DFT results

aqueous-phase hydrolysis of the Si-Ge linkage by water in the SiH$_2$(GeH$_3$)-GeH$_3$ cluster representing SiGe, in neat water with 6 additional explicit waters, associative route by r2SCAN-D4/SMD//B3LYP-D4 (remark: this method missed its lab check; in ωB97M-V/SMD it lies below a neighboring minimum, so is no barrier from that side) => Gibbs free energy of the first transition state (Si-O bond formation and 2 H transfers) relative to the separated reactants at 25 °C 80.8 kJ mol⁻¹, ΔG(TS3, 2 H transfers) vs. separated reactants at 25 °C 70.1 kJ mol⁻¹
the aqueous cleavage of the Si-Si bond of Si(OH)F-Si on an edge of a ten-atom cage cut from silicon and capped with H, as on a (100) face (a cluster model of silicon) by water (helped by H3PO4), 3 further explicit waters, etchant at 1 mol/L, associative path by PBE0-D3(BJ)/SMD//B3LYP-D4 (remark: this method missed its lab check; in ωB97M-V/SMD it lies below a neighboring minimum, so is no barrier from that side) => Gibbs energy of activation for TS1 measured from the separated reactants (Si-O formation and H transfer, 25 °C) 70.1 kJ mol⁻¹